1. Na₆BiSbO₈ (space group #3): PBE+D3 (remark: doubtful: it includes the strain energy of another functional's geometry) energy of mixing from Na3BiO4 and Na3SbO4 in the P2/c structure 0.594 meV/atom